| formula | space group | theory | result |
|---|---|---|---|
| TaMoRuPt | Pmmm | GGA-PBEsol | D(E) averaged from about 0.4 eV below to about 0.4 eV above EF 0.751 states/eV per atom |
| rhombohedral Zn4Si3GeO12 | R3 | GGA-PBEsol | hole eff. mass (directional harmonic avg.) 2.092 mₑ; G_Hill 133.8 GPa; Hill Young's modulus EH 338.1 GPa; frequency of the highest optical mode at Γ in the computed cell 799.6 cm-1; alloy formation enthalpy from the R3c parent compounds ZnGeO3 and ZnSiO3 6.368 meV atom⁻¹; VRH Poisson's ratio 0.264 |